{"compound": "GeSi3O8", "space_group": "C2", "system": "neutral Si-site vacancy (site 1 of 2), supercell size: 24 atoms", "method": "PW91", "total spin magnetic moment of the cell [μB]": 4, "maximum atom-resolved spin moment [μB]": 0.587}
{"compound": "SiGe", "space_group": "P1", "system": "neutral Ge vacancy (site 1 of 6), 24-atom cell", "method": "GFN1-xTB (tight binding)", "remark": "doubtful: the cell, or its vacuum, may be too small for this result", "calculated energy gap between occupied and unoccupied states [eV]": 0.128}
{"compound": "LiGe(001) slab", "space_group": "I41/amd", "system": "t_film = 17.1 Å", "method": "DFT-PBEsol", "near-Fermi-level density of states (DOS, window half-width ≈ 0.2 eV) [states/eV per atom]": 0.209}
{"compound": "Hg", "space_group": "P6/mmm", "method": "DFT-PBEsol", "near-Fermi-level density of states (DOS, window half-width ≈ 0.2 eV) [states/eV per atom]": 0.152, "mean magnitude of the group velocity on the Fermi surface [10⁵ m/s]": 9.365}
{"compound": "In2Sc3N5(100) slab", "space_group": "C2/m", "system": "t_film = 18.4 Å", "method": "DFT (r2SCAN)", "E_surf [J m-2]": 2.61}
{"compound": "In2PAs", "space_group": "P3m1", "method": "DFT-PBEsol", "remark": "doubtful: the gap is so narrow that the bands may be crossed or inverted", "calculated Eg^dir [eV]": 0.062}
{"compound": "Nb3TaPN3", "space_group": "Pm", "method": "DFT-PBEsol", "calculated E_gap [eV]": 0.00}
{"compound": "Ga2In2SSe3", "space_group": "P3m1", "system": "Pb replacing Ga (next to 1 In and 3 Se), biaxially strained by +1% in the ordered crystal's own (0001) plane, 1 out of 8", "method": "DFT (LDA)", "remark": "doubtful: it includes the strain energy of another functional's geometry", "substitution energy E_sub [eV]": 1.30}